DFT results

MgAuScSiS<sub>4</sub> [P1]
functional: r2SCAN+rVV10
ρ<sub>calc</sub>: 4.35 g/cc
ΔE vs. competing phases: 81 meV/atom
cohesive energy (E<sub>coh</sub>): 4.64 eV per atom
total density of states (TDOS) at E<sub>F</sub>: 0.02 per eV per atom

Ni<sub>3</sub>SiO<sub>5</sub> [P-1]
functional: r2SCAN+U
ρ<sub>calc</sub>: 5.60 g/cc
ΔE vs. competing phases: 64 meV/atom

Mg3Sb2S [P-6m2]
functional: rev-vdW-DF2
ρ<sub>calc</sub>: 3.34 g/cc
ΔE vs. competing phases: 231 meV/atom
total density of states (TDOS) at E<sub>F</sub>: 0.29 per eV per atom

hafnium dioxide (HfO<sub>2</sub>) [P-31m]
functional: r2SCAN+U
ρ<sub>calc</sub>: 9.44 g/cc
lab value: HfO2 (phase not stated): density 10.108 g/cm³ (X-ray diffraction)

MgCoS<sub>2</sub> [Pmn2<sub>1</sub>]
functional: r2SCAN+rVV10
ρ<sub>calc</sub>: 3.49 g/cc
ΔE vs. competing phases: 14 meV/atom
cohesive energy (E<sub>coh</sub>): 4.32 eV per atom

BaPd<sub>6</sub>TiSe<sub>2</sub>S<sub>6</sub> [R-3]
functional: r2SCAN
ρ<sub>calc</sub>: 6.34 g/cc
ΔE vs. competing phases: 78 meV/atom
cohesive energy (E<sub>coh</sub>): 4.19 eV per atom
total density of states (TDOS) at E<sub>F</sub>: 0.54 per eV per atom

Na<sub>3</sub>Li<sub>2</sub>Fe<sub>3</sub>Zr<sub>4</sub>O<sub>15</sub> [P-62m]
functional: r2SCAN
ρ<sub>calc</sub>: 4.41 g/cc
ΔE vs. competing phases: 58 meV/atom
cohesive energy (E<sub>coh</sub>): 5.82 eV per atom

TmCrGe [P4/nmm]
functional: r2SCAN
ρ<sub>calc</sub>: 8.34 g/cc
ΔE vs. competing phases: -12 meV/atom
total density of states (TDOS) at E<sub>F</sub>: 0.25 per eV per atom

PtAlNbO6 [P-1]
functional: r2SCAN
ρ<sub>calc</sub>: 7.35 g/cc
ΔE vs. competing phases: 30 meV/atom
cohesive energy (E<sub>coh</sub>): 5.88 eV per atom

La<sub>2</sub>CoTiS<sub>5</sub> [P4mm]
functional: r2SCAN+rVV10
ρ<sub>calc</sub>: 4.62 g/cc
ΔE vs. competing phases: 240 meV/atom
cohesive energy (E<sub>coh</sub>): 5.45 eV per atom
total density of states (TDOS) at E<sub>F</sub>: 0.38 per eV per atom

defect chalcopyrite cadmium gallium telluride
functional: r2SCAN
ρ<sub>calc</sub>: 5.51 g/cc
ΔE vs. competing phases: -16 meV/atom
cohesive energy (E<sub>coh</sub>): 2.73 eV per atom
lab value: density 5.77 g/cm³ (defect chalcopyrite)

V<sub>2</sub>IrB [Cmcm]
functional: PBEsol
ρ<sub>calc</sub>: 11.22 g/cc
ΔE vs. competing phases: 209 meV/atom
total density of states (TDOS) at E<sub>F</sub>: 0.43 per eV per atom